DFT results

BaSrTi2O6 [P4/mmm] (shear strain of +1.5% between the [110] and [001] directions) was studied in DFT (r2SCAN), where its energy relative to the unstrained cell equals 0.865 meV/atom and its shear stress equals 1.663 GPa. TiWAl4 [Amm2] (uniaxially strained by +2% along [001], zero transverse strain) was studied in EAM (force field), where its energy relative to the unstrained cell equals 1.978 meV/atom and its uniaxial stress, positive in tension equals 1.753 GPa. Within MACE-MPA-0 (machine-learned potential), Mg3CoF8 [Cmmm] (+2% (100) biaxial strain) is found to have an energy relative to the unstrained cell of 6.387 meV/atom and a mean in-plane stress, positive in tension of 4.236 GPa. Within PET-OMat-S (machine-learned potential), L12 ScAl3 [Pm-3m] (+0.75% (001) biaxial strain) is found to have an energy relative to the unstrained cell of 1.093 meV/atom and a mean in-plane stress, positive in tension of 1.333 GPa. 8H-SiC [P63mc] (-0.8% (10-10) biaxial strain) was studied in EDIP (force field), where its energy relative to the unstrained cell equals 2.054 meV/atom and its mean in-plane stress, positive in tension equals -4.003 GPa. PtS2 [P-3m1] (uniaxially strained by +1.6% along [1-100], zero transverse strain) was studied in DFT (LDA), where its energy relative to the unstrained cell equals 3.219 meV/atom and its uniaxial stress, positive in tension equals 3.938 GPa. thortveitite-type Sc2Si2O7 (-3% (001) biaxial strain) was studied in SevenNet-l3i5 (machine-learned potential), where its energy relative to the unstrained cell equals 15.76 meV/atom and its mean in-plane stress, positive in tension equals -7.254 GPa. CsLaS2 [R-3m] (shear strain of +4.5% between the [0001] and [1-100] directions) was studied in DFT (PBE), where its energy relative to the unstrained cell equals 4.074 meV/atom and its shear stress equals 0.901 GPa. Within PET-OMAD-S (machine-learned potential), pyrochlore La2Ti2O7 ((001) in-plane biaxial strain of +3%, no out-of-plane cell relaxation) is found to have an energy relative to the unstrained cell of 14.46 meV/atom and a mean in-plane stress, positive in tension of 6.468 GPa. Within PET-MAD-S 1.6+D3(BJ) (machine-learned potential), K4Ag2AsBi [Amm2] (+3% (001) biaxial strain) is found to have an energy relative to the unstrained cell of 5.132 meV/atom and a mean in-plane stress, positive in tension of 0.770 GPa. Within DFT (PBEsol), K2TaNbO6 [P4/mmm] (+2.4% shear strain between [100] and [001]) is found to have an energy relative to the unstrained cell of 2.231 meV/atom and a shear stress of 2.336 GPa. Co3NiSi8 [Pm-3m] (+1% [110] uniaxial strain) was studied in PET-OMat-S (machine-learned potential), where its energy relative to the unstrained cell equals 0.690 meV/atom and its uniaxial stress, positive in tension equals 1.708 GPa. Within PET-OMat-S (machine-learned potential), HfWMo2N4 [P2/m] (shear strain of +4.5% between the [010] and [100] directions) is found to have an energy relative to the unstrained cell of 9.466 meV/atom and a shear stress of 6.501 GPa. Pb2NbRuO6 [P4/mmm] (-1.5% (001) biaxial strain) was studied in MACE-MPA-0 (machine-learned potential), where its energy relative to the unstrained cell equals 5.133 meV/atom and its mean in-plane stress, positive in tension equals -4.176 GPa. Within DFT (r2SCAN), PbSn4S5 [I4/mmm] (-1.5% biaxial strain in the (001) plane) is found to have an energy relative to the unstrained cell of 5.879 meV/atom and a mean in-plane stress, positive in tension of -2.585 GPa. Within DFT (LDA), a freestanding sheet of Ga4Te2SeS (in-plane εxx = εyy = -2.4%) is found to have an energy relative to the unstrained cell of 11.65 meV/atom and a mean in-plane stress, positive in tension of -2.451 N/m. Sc2InGaSe6 [R3] (+2% (0001) biaxial strain) was studied in SevenNet-0 (machine-learned potential), where its energy relative to the unstrained cell equals 5.410 meV/atom and its mean in-plane stress, positive in tension equals 1.720 GPa. Within DFT (LDA), Tl3AsSe2S [Cm] (-1.6% [001] uniaxial strain) is found to have an energy relative to the unstrained cell of 0.622 meV/atom and a uniaxial stress, positive in tension of -0.475 GPa. Within MACE-MPA-0 (machine-learned potential), AuAlTe2 [P3m1] ((0001) in-plane biaxial strain of -3.6%, no out-of-plane cell relaxation) is found to have an energy relative to the unstrained cell of 21.04 meV/atom and a mean in-plane stress, positive in tension of -3.363 GPa. Pb6S3SeTe2 [C2/m] (+1.6% uniaxial strain along [100], other dimensions held) was studied in DFT (PBE), where its energy relative to the unstrained cell equals 1.658 meV/atom and its uniaxial stress, positive in tension equals 1.090 GPa. VGeSi [F222] (+2.4% (010) biaxial strain) was studied in PET-OMat-S (machine-learned potential), where its energy relative to the unstrained cell equals 18.15 meV/atom and its mean in-plane stress, positive in tension equals 8.373 GPa. CsRbMg2Cl6 [P-6m2] (-3% (0001) biaxial strain) was studied in DFT (PBE), where its energy relative to the unstrained cell equals 6.647 meV/atom and its mean in-plane stress, positive in tension equals -1.194 GPa. Ba2BiTaO6 [I4/m] (+2.4% uniaxial strain along [001], other dimensions held) was studied in PET-OMAD-S (machine-learned potential), where its energy relative to the unstrained cell equals 6.824 meV/atom and its uniaxial stress, positive in tension equals 5.596 GPa. Ge5SiN8 [I-4] (-1.2% (001) biaxial strain) was studied in DFT (PBEsol), where its energy relative to the unstrained cell equals 2.509 meV/atom and its mean in-plane stress, positive in tension equals -3.059 GPa. Within MACE-MPA-0 (machine-learned potential), BaHf2O5 [C2/m] (+2.25% [010] uniaxial strain) is found to have an energy relative to the unstrained cell of 4.751 meV/atom and a uniaxial stress, positive in tension of 4.431 GPa. RuIrO4 [P-421m] (+3% biaxial strain in the (110) plane) was studied in MACE-MPA-0 (machine-learned potential), where its energy relative to the unstrained cell equals 30.96 meV/atom and its mean in-plane stress, positive in tension equals 14.61 GPa. ZrHf2TiS8 [C222] (+1% [001] uniaxial strain) was studied in PET-OMAD-S (machine-learned potential), where its energy relative to the unstrained cell equals 0.643 meV/atom and its uniaxial stress, positive in tension equals 0.922 GPa. Within DFT (PBEsol), ScTaPd6 [P4/mmm] (uniaxially strained by +3% along [110], zero transverse strain) is found to have an energy relative to the unstrained cell of 13.13 meV/atom and a uniaxial stress, positive in tension of 8.777 GPa. A sheet of VTe2 (+1% biaxial strain in its plane) was studied in SevenNet-l3i5 (machine-learned potential), where its energy relative to the unstrained cell equals 0.985 meV/atom and its mean in-plane stress, positive in tension equals 0.391 N/m. Sr2BN2Br [R-3m] (-3% (0001) biaxial strain) was studied in PET-OMat-S (machine-learned potential), where its energy relative to the unstrained cell equals 12.02 meV/atom and its mean in-plane stress, positive in tension equals -2.981 GPa. Ga4AlAs4Sb [Imm2] (-3.6% [001] uniaxial strain) was studied in DFT (PBEsol), where its energy relative to the unstrained cell equals 6.638 meV/atom and its uniaxial stress, positive in tension equals -2.320 GPa. Within SevenNet-l3i5 (machine-learned potential), TiSiO4 [Cmmm] (+4.5% [001] uniaxial strain) is found to have an energy relative to the unstrained cell of 20.38 meV/atom and a uniaxial stress, positive in tension of 15.22 GPa.